Simulation summary

We ran DFT (PBEsol) on Ti3VAl2N2 [P3m1] and found that its density of states within about 0.2 eV of the Fermi level is 0.538 states/eV per atom, its shear modulus (Hill average) is 128.7 GPa, its Young's modulus (Hill average) is 308.5 GPa, its elastic constant C11 is 333.2 GPa, its elastic constant C12 is 75.74 GPa and its elastic constant C13 is 98.76 GPa.

We ran vdW-DF3-opt2 on Pd₂Sr₂Ba [#36] and found that its density of states within about 0.2 eV of the Fermi level is 0.492 states/eV per atom.

When Zn₄Ag [#139] is calculated with vdW-DF, the density of states within about 0.2 eV of the Fermi level is 0.247 states/eV per atom.

When the (1 1 0) ZnBa surface [#221] (16.9 Å thick) is calculated with vdW-DF-cx, the density of states within about 0.2 eV of the Fermi level is 0.742 states/eV per atom.

We ran DFT-LDA on the (1 1 0) GaCo₂Ge surface [#225] (8.1 Å thick) and found that its density of states within about 0.2 eV of the Fermi level is 0.627 states/eV per atom and its largest spin moment on one atom is 0.000 μB.

When the (0 1 0) AlAg₄Au surface [#65] (18.8 Å thick) is calculated with DFT (PBEsol), the density of states within about 0.2 eV of the Fermi level is 0.318 states/eV per atom.

When a thin film exposing the (100) face of MoV₂Nb₈ (thickness t ≈ 8 Å (ordered-cell indices)) is calculated with HSE06 hybrid DFT, the density of states within about 0.2 eV of the Fermi level is 0.929 states/eV per atom.

We ran r2SCAN meta-GGA on the (110) surface of Sr3Cu2In4 [C2/m] (17.2 Å film) (remark: doubtful: the cells may differ in a second way, such as a distortion that only some of them made, so their differences needn't come from the stated change) and found that its density of states within about 0.2 eV of the Fermi level is 0.611 states/eV per atom.

When Ga4AlN2P3 [R3m] is calculated with SCAN+rVV10, the density of states within about 0.2 eV of the Fermi level is 0.044 states/eV per atom.

We ran r2SCAN meta-GGA on the (1 0 0) Ru₂BaO₆ surface [#55] (9.0 Å thick) and found that its density of states within about 0.2 eV of the Fermi level is 0.503 states/eV per atom.

We ran HSE06 hybrid DFT on the (0001) Al₃Rh surface [#194] (11.6 Å thick) and found that its density of states within about 0.2 eV of the Fermi level is 0.464 states/eV per atom.

When CoGa2Al6 [P-62m] is calculated with OFR2, the density of states within about 0.2 eV of the Fermi level is 0.262 states/eV per atom.

When the (110) surface of Sc3GaO [Cmcm] (12.7 Å film) is calculated with DFT (PBEsol), the density of states within about 0.2 eV of the Fermi level is 0.879 states/eV per atom.

When the (101) surface of ZrRh5Al4 [P4/mmm] (8.7 Å film) is calculated with DFT-LDA, the density of states within about 0.2 eV of the Fermi level is 0.443 states/eV per atom.

We ran HSEsol on the (1 1 0) PdMn₂Hf₃ surface [#123] (6.7 Å thick) and found that its density of states within about 0.2 eV of the Fermi level is 0.590 states/eV per atom, its spin polarisation near the Fermi level is -27.78 % and its largest spin moment on one atom is 3.699 μB.

When the (0 1 0) Ga₂AgSc₂ surface [#12] (8.5 Å thick) is calculated with r2SCAN+SOC, the density of states within about 0.2 eV of the Fermi level is 0.789 states/eV per atom.

We ran DFT (PBEsol) on Cs₂Po₅ [#12] and found that its density of states within about 0.2 eV of the Fermi level is 0.122 states/eV per atom, its shear modulus (Hill average) is 7.60 GPa, its Young's modulus (Hill average) is 20.23 GPa, its Poisson's ratio (Hill average) is 0.331, its longitudinal speed of sound in a polycrystal is 2.064 km/s and its transverse speed of sound in a polycrystal is 1.037 km/s.

When the (1 1 0) In₄Rh₅Zr surface [#123] (9.2 Å thick) is calculated with r2SCAN meta-GGA, the density of states within about 0.2 eV of the Fermi level is 0.432 states/eV per atom.

We ran DFT (PBEsol) on the (1 1 0) ordered MgIn₀.₈Al₀.₂ surface [#123] (9.0 Å thick) and found that its density of states within about 0.2 eV of the Fermi level is 0.459 states/eV per atom.

We ran r2SCAN+rVV10 on an atomically thin sheet of TiSbSe₄ [#12] (layer count 3) and found that its density of states within about 0.2 eV of the Fermi level is 0.345 states/eV per atom.

When the (101) surface of La4Sc [I4/mmm] (3.6 Å film) is calculated with DFT-LDA, the density of states within about 0.2 eV of the Fermi level is 3.352 states/eV per atom.

We ran r2SCAN meta-GGA on a thin film exposing the (001) face of PdRh₄ (≈14-Å-thick layer, film plane {110} in the underlying cubic frame, outermost Rh exchanged for Pt) and found that its density of states within about 0.2 eV of the Fermi level is 1.683 states/eV per atom.

We ran optPBE-vdW on a (001) film of La2Rh2Zn (about 12 Å thick (on the ordered crystal's own axes)) and found that its density of states within about 0.2 eV of the Fermi level is 0.645 states/eV per atom.

We ran HSE06 hybrid DFT on rock-salt GdP and found that its density of states within about 0.2 eV of the Fermi level is 0.055 states/eV per atom, its spin polarisation near the Fermi level is 65.25 % and its largest spin moment on one atom is 6.882 μB.